## sapphire (aluminum oxide), Sb_Al defect, charge +1, spin 1/2, about C3 symmetry, nucleus: Sb with 6 O at 2.03 to 2.11 Å, part of the defect and with the most spin
HSE06 results
remark: this charge is never the stable one; the isotropic part lacks core polarization
isotropic ¹²¹Sb hyperfine coupling constant: 17241 MHz
axial hyperfine parameter b of ¹²¹Sb (A∥ = A_iso + 2b): 52.0 MHz

## amorphous In-Zn oxide (In:Zn = 1:1), O atom (bonded to 4 In; 3.12 Å from the defect) at interstitial H (charge -1; as H on metal; nearest metals In at 1.8 Å, In at 2.0 Å, In at 2.9 Å, In at 2.9 Å and In at 3.0 Å)
LAK on r²SCAN geometries results
remark: such values missed their lab check; a learned potential made the glass; usually not the lowest form at this charge
nuclear quadrupole coupling constant C_Q of ¹⁷O: -2.25 MHz

## gaseous formic acid (HCOOH), C atom (bonded to H and 2 O), isolated molecule
r²SCAN on r²SCAN+rVV10 geometries results
atoms-in-molecules (AIM) charge on C in the ground state: 1.64 e
QTAIM charge of C in the presence of the core hole, including the hole's charge: 0.56 e

## ligand-exchange intermediate for TiF4(g) + AlH(CH3)2(g) → TiHF3(g) + Al(CH3)2F(g), singlet, with both the old and the new bonds
ωB97X-D3(BJ) results
entropy with respect to the infinitely separated reactants (298 K, 1 bar): -161.9 J/(mol K)
r(Ti–Al) for the extra bond linking the two reactants: 2.88 Å
Ti-Al Mayer bond order (extra bond between the reactants): 0.21
Hirshfeld fragment charge (first reactant): -0.10 e